Simulation summary

compound, space group, case, theory, remark, result
Mg2Pt3Al, "Cmmm, No. 65", "substitutional Li on the Mg site (site 3 of 3), 1 of 12 replaced", DFT-HSE06, -, electronic density of states near the Fermi level (within about 0.4 eV) 0.169 states/eV per atom
6R-TaSe2, R3m, "As substituting for Se (site 1 of 4), 1 in 16", rev-vdW-DF2, "doubtful: the cells may differ in a second way, such as a distortion that only some of them made, so their differences needn't come from the stated change", electronic density of states near the Fermi level (within about 0.4 eV) 0.525 states/eV per atom
La2Pd3Zn6, P31m, -, rev-vdW-DF2, -, electronic density of states near the Fermi level (within about 0.4 eV) 0.498 states/eV per atom
Rh6NiAl5, Cmmm, "Ge substituting for Al (site 1 of 3), 1 in 15", DFT-HSE06, "doubtful: the run may have ended in a false, metastable or unconverged electronic or spin state", electronic density of states near the Fermi level (within about 0.4 eV) 0.171 states/eV per atom; spin polarisation near the Fermi level -18.97 %; total spin magnetic moment of the cell 3.97 Bohr magnetons; largest atomic spin magnetic moment 1.430 Bohr magnetons
Ca3Pd2Au, "Cmmm, No. 65", "neutral Au vacancy, 24-atom supercell", TM, -, electronic density of states near the Fermi level (within about 0.4 eV) 0.396 states/eV per atom
Sc9Al3N2, P-3m1, "Fe substituting for Al (site 2 of 2), 1 in 6", MS-B86bl, -, electronic density of states near the Fermi level (within about 0.4 eV) 0.707 states/eV per atom; spin polarisation near the Fermi level -15.24 %; total spin magnetic moment of the cell 0.161 Bohr magnetons; largest atomic spin magnetic moment 2.725 Bohr magnetons
Y2Pt4Al3Ge, "P-4m2, No. 115", -, MS1, -, electronic density of states near the Fermi level (within about 0.4 eV) 0.430 states/eV per atom
Nb7Pt, "R-3m, No. 166", -, HISS, -, electronic density of states near the Fermi level (within about 0.4 eV) 0.565 states/eV per atom
ZrP, R3m, "neutral P vacancy (site 2 of 2), 28-atom cell", SG4, -, electronic density of states near the Fermi level (within about 0.4 eV) 0.396 states/eV per atom
L12 TiPd3, "Pm-3m, No. 221", "substitutional Li on the Pd site, 1 of 24 replaced", r2SCAN+SOC, -, electronic density of states near the Fermi level (within about 0.4 eV) 0.924 states/eV per atom
WRh5, "P-62m, No. 189", "neutral antisite Rh on the W sublattice, 36-atom supercell", rMS-RPBEl, -, electronic density of states near the Fermi level (within about 0.4 eV) 1.085 states/eV per atom
Mg12RhIn3, "P4/mmm, No. 123", "substitutional Ga on the In site (site 2 of 2), 1 of 6 replaced", DFT (LDA), -, electronic density of states near the Fermi level (within about 0.4 eV) 0.439 states/eV per atom